We ran r2SCAN+D3(BJ)-ATM on the (110) face of Ta2Ir2AlSb (space group I-42d, tetragonal) (4.3 Å film) and found that its surface energy is 2.42 J/m². We ran WC on the (10-10) face of CaMgAl (space group P-62m, hexagonal) (13.5 Å film) (remark: doubtful: it includes the strain energy of another functional's geometry) and found that its surface energy is 1.04 J/m². We ran DFT-r2SCAN on the (001) face of HgSe (space group Pmmn, orthorhombic) (6.4 Å film) (remark: doubtful: it includes the strain energy of another functional's geometry) and found that its surface energy is 0.30 J/m². We ran DFT-PBEsol on the (110) surface of TaNbW2 (space group Fm-3m) (4.5 Å film) and found that its surface energy is 3.09 J/m². We ran PET-MAD-S 1.6 (machine-learned potential) on the (001) face of Hf3N4 (space group C2/m, monoclinic) (10.8 Å film) and found that its surface energy is 1.56 J/m². We ran PET-MAD-S 1.6+D3(BJ) (machine-learned potential) on the (100) face of Cd2ZnS2Te (space group Imm2, orthorhombic) (8.3 Å film) and found that its surface energy is 0.45 J/m². We ran r2SCAN+rVV10 on the (10-10) face of Y2Ni3Cu (space group P6_3/mmc, hexagonal) (13.2 Å film) and found that its surface energy is 1.64 J/m². When the (010) face of Zr5NbC6 (space group C2/m, monoclinic) (14.7 Å film) is calculated with DFT-HSE06 (remark: doubtful: it includes the strain energy of another functional's geometry), the surface energy is 3.44 J/m².